Within DD-r2SCAN, a substitutional Hf impurity at the Al site neighboring a substitutional C impurity at the O site in corundum (alumina) (global-minimum configuration found for each charge state) (remark: not checked against measurements) is found to have a (0/-) CTL above the VBM of 5.87 eV, a pressure derivative of the (0/-1) level position above the valence-band maximum of 12 meV/GPa and a pressure coefficient of E_C − ε(0/-1) of 38 meV/GPa.
Within HSE, interstitial Co in hexagonal La2O3 in P-3m1 (remark: a lower state may be missing; less sure for a partly filled d or f shell; r2SCAN misplaces the host's 4f levels; an unsure finite-size correction; a charge may not be stable; the carriers may be the host's own; the host's gap may be too narrow; this method missed its lab check) is found to have a (5+/4+) CTL above the VBM of 0.40 eV and a (5+/4+) CTL below the CBM of 4.84 eV.
Within DD-PBE0 on r2SCAN geometries, an extra Hf atom in hydrogenated amorphous silicon nitride (SiN:H) with 20% H (mean over cells' lowest sites) (remark: not checked against measurements; the glass is a bond-switching model) is found to have a (4+/2+) CTL above the VBM of 1.57 eV and a (2+/0) CTL above the VBM of 2.52 eV.
Within HSE, a substitutional Pb impurity at the Y site in YAG (YAG) in #230 (remark: spin-orbit coupling matters here, and is left out; a charge may not be stable; the host's gap may be too narrow; this method missed its lab check) is found to have a (+/0) CTL above the VBM of 2.63 eV, a (+/0) CTL below the CBM of 3.65 eV, a (0/-) CTL above the VBM of 2.68 eV and a (0/-) CTL below the CBM of 3.61 eV.
The Ag interstitial in rutile germanium dioxide was studied in DD-RSH-CAM + a hydrogenic model with r2SCAN's band mass (remark: a lower state may be missing; less sure for a partly filled d or f shell; the host's gap may be too wide; this method missed its lab check), where its (+/0) CTL above the VBM equals 5.17 eV and its (+/0) CTL below the CBM equals 0.02 eV.
Within HSE, Mg on Al's site next to S on N's site in wurtzite AlN in P63mc (in its lowest form at each charge) (remark: not checked against measurements) is found to have a (+/0) CTL above the VBM of 0.29 eV, a pressure derivative of the (+1/0) level position above the valence-band maximum of -2 meV/GPa and a pressure coefficient of E_C − ε(+1/0) of 45 meV/GPa.
Within r2SCAN+rVV10, a vacancy of Mo beside O on Se's site in free-standing monolayer 2H-MoSe2 (remark: such values missed their lab check) is found to have a (-/2-) CTL above the VBM of 1.76 eV, a (-/2-) CTL below the CBM of -0.19 eV and an absolute (-1/-2) transition level (vacuum level = 0) of -3.82 eV.
Within r2SCAN with HSE06 band edges, a substitutional Na impurity at the Si site in silicon carbodiimide nitride in #41 (remark: an unsure finite-size correction; the host's gap may be too narrow) is found to have a (3+/0) CTL above the VBM of 1.06 eV, a (3+/0) CTL below the CBM of 4.71 eV, a (2-/3-) CTL above the VBM of 2.72 eV and a (2-/3-) CTL below the CBM of 3.05 eV.
The Pd interstitial in GeAsSe in #52 was studied in G0W0 from r2SCAN + r2SCAN+rVV10 relaxation energies (remark: a lower state may be missing; less sure for a partly filled d or f shell; not converged with the cell's size; not checked against measurements), where its (2+/+) CTL above the VBM equals 0.46 eV and its (+/0) CTL above the VBM equals 0.74 eV.
Within DD-RSH-CAM, a substitutional C impurity at the La site in rhombohedral lanthanum aluminate in #167 (remark: r2SCAN misplaces the host's 4f levels; a charge may not be stable; the host's gap may be too wide; this method missed its lab check) is found to have a (2-/3-) CTL above the VBM of 6.19 eV and a (2-/3-) CTL below the CBM of 0.23 eV.
A substitutional W impurity at the Zr site in ordered Hf0.5Zr0.5O2 in #2 (ordered alloy) was studied in HSE (remark: spin-orbit coupling matters here, and is left out; less sure for a partly filled d or f shell; a charge may not be stable; the carriers may be the host's own; the host's gap may be too narrow), where its (3-/4-) CTL above the VBM equals 5.37 eV and its (3-/4-) CTL below the CBM equals 0.07 eV.
Within HSE, the Cl interstitial in zircon-type ZrSiO4 (remark: a lower state may be missing; the carriers may be the host's own; a charge may not be stable; the host's gap may be too narrow; this method missed its lab check) is found to have a (-/2-) CTL above the VBM of 6.02 eV and a (-/2-) CTL below the CBM of 0.44 eV.
A vacancy of B in h-BN in P63/mmc (net spin 1 μB at charge -2 and 0 μB at charge -3, in a metastable form at charge -2) was studied in r²SCAN (remark: an unsure charge correction; this method missed its lab check), where its (2-/3-) CTL above the VBM equals 3.84 eV and its (2-/3-) CTL below the CBM equals 0.94 eV.
C on Ge's site next to P on Ge's site in diamond-cubic Ge in Fd-3m (net spin 1 μB at charge 0 and 0 μB at charge -1) was studied in HISS (remark: the pair isn't bound at some charges; this method missed its lab check), where its (0/-) CTL above the VBM equals 0.85 eV and its (0/-) CTL below the CBM equals 0.22 eV.
Within DD-r2SCAN, an O vacancy defect neighboring a substitutional Ca impurity at the Ga site in monoclinic gallium oxide (O site with 3 Ga neighbours at a mean 1.91 Å and Ga site with 6 O neighbours at a mean 2.00 Å, magnetic moment 0 μ_B at q = +1 and 1 μ_B at q = 0) (remark: one charge is never the lowest (negative U)) is found to have a (+/0) CTL above the VBM of 4.13 eV and a (+/0) CTL below the CBM of 1.41 eV.
A substitutional P impurity at the Si site neighboring a substitutional Hf impurity at the Si site in beta-silicon nitride (global-minimum configuration found for each charge state) was studied in r²SCAN (remark: its two charges lie on unlike sites or axes; not checked against measurements), where its (+/-) CTL above the VBM equals 3.08 eV, its pressure derivative of the (+1/-1) level position above the valence-band maximum equals 12 meV/GPa and its pressure coefficient of E_C − ε(+1/-1) equals 2 meV/GPa.
A substitutional F impurity at the O site in inverse spinel zinc orthostannate in #91 (Wyckoff site 8d, coordinated by 3 Zn and 1 Sn at an average distance of 2.04 Å) was studied in r2SCAN with HSE06 band edges + a hydrogenic model with r2SCAN's band mass (remark: the host's gap may be too narrow; this method missed its lab check), where its (+/0) CTL above the VBM equals 3.24 eV and its (+/0) CTL below the CBM equals 0.03 eV.
The Cr interstitial in trigonal yttrium oxyfluoride was studied in DD-RSH-CAM (remark: a lower state may be missing; less sure for a partly filled d or f shell; the host's gap may be too wide; this method missed its lab check), where its (3+/2+) CTL above the VBM equals 3.36 eV, its (3+/2+) CTL below the CBM equals 5.17 eV, its (2+/+) CTL above the VBM equals 6.35 eV and its (2+/+) CTL below the CBM equals 2.17 eV.
The Mn interstitial in ordered AlSb0.125As0.875 in #216 (ordered alloy) was studied in r2SCAN with HSE06 band edges (remark: a lower state may be missing; less sure for a partly filled d or f shell), where its (2+/+) CTL above the VBM equals 1.12 eV, its (2+/+) CTL below the CBM equals 0.53 eV, its (+/0) CTL above the VBM equals 1.61 eV and its (+/0) CTL below the CBM equals 0.04 eV.
Within PBEsol on r2SCAN geometries, interstitially incorporated Ta in amorphous Si3N4 (ensemble mean over amorphous models, lowest-energy site in each) (remark: not checked against measurements; a learned potential made the glass; the guest binds to a flaw of the glass in some cells) is found to have a (3+/2+) CTL above the VBM of 0.58 eV and a (2+/+) CTL above the VBM of 0.66 eV.
Within r2SCAN with HSE06 band edges, interstitial Ta in MgAl2O4 spinel in Fd-3m (remark: a lower state may be missing; spin-orbit coupling matters here, and is left out; less sure for a partly filled d or f shell; an unsure finite-size correction; the host's gap may be too narrow) is found to have a (5+/4+) CTL above the VBM of 2.69 eV, a (5+/4+) CTL below the CBM of 4.49 eV, a (4+/3+) CTL above the VBM of 3.65 eV, a (4+/3+) CTL below the CBM of 3.53 eV, a (3+/2+) CTL above the VBM of 4.88 eV and a (3+/2+) CTL below the CBM of 2.30 eV.
Mn on Mg's site in MgZnO2 in Pmc21 (an ordered alloy) was studied in r2SCAN with HSE06 band edges (remark: less sure for a partly filled d or f shell; a charge may not be stable; an unsure finite-size correction; the host's gap may be too narrow; this method missed its lab check), where its (3+/2+) CTL above the VBM equals 0.26 eV and its (3+/2+) CTL below the CBM equals 3.61 eV.
Interstitial Ta in Bi3SbTe6 in R-3m (an ordered alloy) was studied in DD-RSH-CAM (remark: a lower state may be missing; spin-orbit coupling matters here, and is left out; less sure for a partly filled d or f shell; a charge may not be stable; an unsure finite-size correction; this method missed its lab check), where its (5+/3+) CTL above the VBM equals 0.07 eV and its (5+/3+) CTL below the CBM equals 0.50 eV.
Within r2SCAN with HSE06 band edges, a substitutional Ir impurity at the Y site in cubic yttrium oxide in #206 (8a site, CN = 6 (O), d_avg = 2.28 Å) (remark: spin-orbit coupling matters here, and is left out; less sure for a partly filled d or f shell; an unsure finite-size correction; the carriers may be the host's own; a charge may not be stable; the host's gap may be too narrow) is found to have a (3-/4-) CTL above the VBM of 5.13 eV and a (3-/4-) CTL below the CBM of 0.53 eV.
Within DD-PBE0 on r2SCAN geometries, an extra Sn atom in amorphous Ta2O5 (mean over cells' lowest sites) (remark: not checked against measurements; a learned potential made the glass) is found to have a (4+/2+) CTL above the VBM of 2.55 eV.
free-standing 1T-SnS2 monolayer with Zn replacing Sn beside a V_S was studied in r2SCAN+rVV10+SOC (remark: the same atoms are lower as another defect; one charge is never the lowest in HSE06 (negative U); an unsure charge correction; such values missed their lab check), where its (2+/+) CTL above the VBM equals 0.21 eV, its (2+/+) CTL below the CBM equals 1.74 eV and its absolute (+2/+1) transition level (vacuum level = 0) equals -6.90 eV.
Within r2SCAN+rVV10 with HSE06 band edges + a hydrogenic model with r2SCAN's band mass, a substitutional N impurity at the Te site in BiSbTe3 in #10 (ordered-alloy host, defect on the 2n Wyckoff position with 1 Sb and 2 Bi neighbours (mean distance 3.04 Å)) (remark: an unsure finite-size correction; spin-orbit coupling matters here, and is left out; this method missed its lab check) is found to have a (0/-) CTL above the VBM of 0.00 eV and a (0/-) CTL below the CBM of 0.60 eV.
Within DD-r2SCAN, a Si vacancy defect neighboring a substitutional Sc impurity at the Si site in 4H-silicon carbide (Si(h) and Si(k) sites, total magnetization 3 μ_B (q = -2) and 2 μ_B (q = -3)) (remark: the same atoms are lower as another defect; the spin is unsure; the pair isn't bound at some charges) is found to have a (2-/3-) CTL above the VBM of 2.80 eV and a (2-/3-) CTL below the CBM of 0.70 eV.
Os_Pt defect in a free-standing 1T-PtS2 monolayer was studied in rev-vdW-DF2 (remark: such values missed their lab check), where its (+/0) CTL above the VBM equals 0.20 eV, its (+/0) CTL below the CBM equals 1.56 eV, its absolute (+1/0) transition level (vacuum level = 0) equals -6.36 eV, its (0/-) CTL above the VBM equals 1.24 eV, its (0/-) CTL below the CBM equals 0.52 eV and its absolute (0/-1) transition level (vacuum level = 0) equals -5.32 eV.
Rh on In's site in zinc-blende InP in F-43m (net spin 0 μB at charge +2 and 1 μB at charge +1) was studied in DD-r2SCAN, where its (2+/+) CTL above the VBM equals 0.19 eV and its (2+/+) CTL below the CBM equals 1.29 eV.
The Au interstitial in ferroelectric lithium tantalate in #161 was studied in HSE (remark: a lower state may be missing; spin-orbit coupling matters here, and is left out; a less sure level; may be too deep; less sure for a partly filled d or f shell; the host's gap is unsure; the guest may have taken a host atom's site; this method missed its lab check), where its (+/0) CTL above the VBM equals 5.09 eV and its (+/0) CTL below the CBM equals 0.34 eV.
A substitutional Mg impurity at the Al site in ordered Ga0.25Al0.75P in #215 (ordered alloy) was studied in DD-RSH-CAM (remark: not converged with the cell's size; this method missed its lab check), where its (0/-) CTL above the VBM equals 0.14 eV and its (0/-) CTL below the CBM equals 2.32 eV.